Calculated properties

Formula & Space group & System & experimental value & Method & Result \\
\hline
Mn$_2$B (dimanganese boride) & P6$_2$22 & - & Mn2B (tetragonal, I4/mcm): formation enthalpy -91.6 kJ/mol (298 K) & r²SCAN & formation energy -0.3 eV atom⁻¹ \\
cesium scandium bromide (CsScBr$_3$) & P6$_3$/mmc & - & - & r²SCAN+rVV10 & maximum local magnetic moment 0.28 Bohr magnetons; saturation magnetization 0.00 T; energy of the lowest non-ferromagnetic order relative to the ferromagnetic state -2.9 meV per magnetic atom \\
manganese scandium aluminum oxide (Mn$_3$ScAl$_4$O$_{12}$) & Im-3 & element: Sc & - & harmonic phonons (r²SCAN+U, with PBEsol+U's Born charges) & lowest optical phonon frequency at Γ from r2SCAN+U (negative if imaginary) -130 cm-1; r2SCAN+U maximum zone-center phonon frequency without the nonanalytic correction 717 cm-1; lowest phonon frequency at cell-doubling wave vectors (r2SCAN+U, negative if imaginary) -112 cm-1; largest imaginary phonon frequency (r2SCAN+U, reported as negative, 0 if none) -130 cm-1; maximum phonon frequency (r2SCAN+U) 771 cm-1 \\
BeCN$_2$ & Pmmn & - & - & the learned potential PET-MAD, at its own relaxed structure and not DFT's & equilibrium volume predicted by a machine-learned interatomic potential 9.46 Å³/atom; MLIP formation energy of the MLIP-relaxed structure -0.507 eV atom⁻¹; ML-predicted energy above hull at the ML-relaxed geometry 7 meV/atom \\
SrIn$_2$S$_4$ (strontium indium sulfide) & Cmcm & gap: HSE06, wavelength: 589, thickness: 500 & - & an independent-particle absorption spectrum (r²SCAN+rVV10, shifted to HSE06's gap) & computed offset of the absorption edge above E$_g$ 0.24 eV; spread in the absorption edge across light polarizations 0.29 eV; optical absorption coefficient α at 589 nm 1.82 per μm; theoretical maximum solar cell efficiency for a film 500 nm thick 20.0 %; real part of the complex refractive index at 589 nm 2.95; optical anisotropy Δn (589 nm) 0.178 \\
cesium silver molybdenum chloride (Cs$_2$AgMoCl$_6$) & Fm-3m & - & - & r²SCAN & formation energy -1.6 eV atom⁻¹ \\
LaMg2 & P63/mmc & - & - & r²SCAN & magnetic moment 0.0 μB/atom \\
NaLi$_2$ScBi$_2$ intermetallic & P-3m1 & - & - & r²SCAN & volume per atom 23 Å³/atom \\